formula, symmetry, theory, result
Cu3(PO4)2·H2O, C2/c, r2SCAN meta-GGA, shear modulus 44.8 GPa; Young's modulus 118 GPa; Poisson ratio 0.31; density 4.07 g/cm³; hydrostatic bulk modulus 95.3 GPa; universal anisotropy index 1.1
PaPt6In, P4/mmm, r2SCAN meta-GGA, interband ε2 (3 eV) 22; interband ε2 (5 eV) 13